DFT results

Pt6SiGe (space group I-42m, No. 121)
functional: DFT (PBEsol)
lowest Γ-point phonon frequency excluding acoustic modes (imaginary reported as negative): -52.79 1/cm

SrBaN2Cl (space group P-1, No. 2)
functional: PET-OMAD-S (machine-learned potential)
ΔEf: -1.29 eV atom⁻¹

CdMg2STe2 (space group C222)
functional: DFT (PBEsol)
electron band mass: 0.12 m₀

Al2In3As3Sb2 (space group R3m, No. 160)
functional: DFT (PBEsol)
Hill shear modulus: 25.92 GPa
aggregate Young's modulus Y (VRH): 67.03 GPa
elastic tensor component C11: 92.09 GPa
elastic tensor component C12: 37.49 GPa
elastic tensor component C13: 30.89 GPa
elastic tensor component C33: 103.2 GPa